Simulation summary

Q: What does DFT-r2SCAN give for the γ-line for a rigid shift of 1/3[2-1-10] on the (0001) plane of hexagonal indium arsenide InAs (P6_3mc, no. 186) (shuffle-type slip plane)?
A: The slip vector length is 4.311 Å.

Task: estimate the DFT-r2SCAN result for slip by 1/6[11-2] on (111) in CdSe (F-43m) (in the glide set).
Answer: slip vector length 2.504 Å

Task: estimate the DFT-r2SCAN result for the γ-line for a rigid shift of 1/3[2-1-10] on the (0001) plane of hexagonal zinc oxide ZnO (P6_3mc, no. 186) (shuffle-type slip plane).
Answer: slip vector length 3.236 Å

Task: estimate the DFT-r2SCAN result for slip by 1/6[11-2] on (111) in BN (F-43m) (in the glide set, with 10×10²⁰ free electrons per cm³).
Answer: slip vector length 1.474 Å

Q: What does DFT-r2SCAN give for the γ-line for a rigid shift of 1/3[-12-10] on the (10-11) plane of hexagonal Zr (P6_3/mmc, no. 194)?
A: The slip vector length is 3.245 Å.

Q: What does DFT-r2SCAN give for shear displacement by [001] across the (110) plane in cubic V (Im-3m, no. 229)?
A: The slip vector length is 2.983 Å.

Task: estimate the DFT-r2SCAN result for shear displacement by [100] across the (001) plane in orthorhombic hafnium silicide HfSi2 (Cmcm, no. 63) (slip between adjacent atomic layers 1.82 Å apart, cell setting with c < a < b).
Answer: slip vector length 3.657 Å

Q: What does DFT-r2SCAN give for shear displacement by [001] across the (110) plane in cubic Ir-Al compound IrAl (Pm-3m, no. 221) (2% in-plane biaxial compression)?
A: The slip vector length is 2.934 Å.

Q: What does DFT-r2SCAN give for the γ-line for a rigid shift of 1/3[-12-10] on the (10-10) plane of hexagonal Zn (P6_3/mmc, no. 194)?
A: The slip vector length is 2.604 Å.

Q: What does DFT-r2SCAN give for the γ-line for a rigid shift of 1/2[110] on the (001) plane of cubic hafnium nitride HfN (Fm-3m, no. 225)?
A: The slip vector length is 3.200 Å.

Task: estimate the DFT-r2SCAN result for slip by 1/2[1-10] on (111) in PbSe (Fm-3m).
Answer: slip vector length 4.369 Å

Q: What does DFT-r2SCAN give for the γ-line for a rigid shift of 1/2[1-11] on the (110) plane of cubic Ta (Im-3m, no. 229) (3% tensile strain normal to the plane, including the work done against the constant normal stress)?
A: The slip vector length is 2.862 Å.

Task: estimate the DFT-r2SCAN result for the γ-line for a rigid shift of 1/3[-12-10] on the (10-10) plane of hexagonal zinc sulfide ZnS (P6_3mc, no. 186) (interlayer distance across the slip plane: 2.20 Å).
Answer: slip vector length 3.807 Å

Q: What does DFT-r2SCAN give for slip by 1/3[1-100] on (0001) in SiC (P63mc) (6H polytype, in the glide set, with 10×10²⁰ free electrons per cm³)?
A: The slip vector length is 1.777 Å.

Q: What does DFT-r2SCAN give for shear displacement by [100] across the (010) plane in orthorhombic palladium germanide PdGe (Pnma, no. 62) (glide-plane interlayer distance 1.78 Å, b the shortest and c the longest cell axis)?
A: The slip vector length is 5.767 Å.

Task: estimate the DFT-r2SCAN result for slip by 1/2[1-10] on (111) in C (Fd-3m) (in the shuffle set, with 10×10²⁰ free electrons per cm³).
Answer: slip vector length 2.517 Å

Q: What does DFT-r2SCAN give for slip by 1/2[1-10] on (110) in TiC (Fm-3m) (under 3% tensile strain along the plane's normal, counting the work against that constant stress)?
A: The slip vector length is 3.060 Å.

Task: estimate the DFT-r2SCAN result for the γ-line for a rigid shift of 1/2[1-11] on the (011) plane of tetragonal Cu-Al compound CuAl2 (I4/mcm, no. 140) (interlayer distance across the slip plane: 1.19 Å).
Answer: slip vector length 4.875 Å

Task: estimate the DFT-r2SCAN result for the γ-line for a rigid shift of 1/2[11-1] on the (112) plane of cubic Nb (Im-3m, no. 229).
Answer: slip vector length 2.861 Å

Task: estimate the DFT-r2SCAN result for the γ-line for a rigid shift of 1/6[11-2] on the (111) plane of cubic Pb (Fm-3m, no. 225).
Answer: slip vector length 2.039 Å

Q: What does DFT-r2SCAN give for the γ-line for a rigid shift of 1/3[2-1-10] on the (01-10) plane of hexagonal molybdenum phosphide MoP (P-6m2, no. 187)?
A: The slip vector length is 3.236 Å.

Q: What does DFT-r2SCAN give for the γ-line for a rigid shift of 1/6[11-2] on the (111) plane of cubic Cu (Fm-3m, no. 225) (2% in-plane biaxial compression)?
A: The slip vector length is 1.431 Å.

Task: estimate the DFT-r2SCAN result for shear displacement by [100] across the (001) plane in tetragonal tin oxide SnO2 (P4_2/mnm, no. 136) (interlayer distance across the slip plane: 1.60 Å).
Answer: slip vector length 4.759 Å

Q: What does DFT-r2SCAN give for the γ-line for a rigid shift of 1/3[-12-10] on the (10-10) plane of hexagonal aluminum nitride AlN (P6_3mc, no. 186) (slip plane between atomic planes 1.79 Å apart, p = 2×10²⁰ cm⁻³)?
A: The slip vector length is 3.107 Å.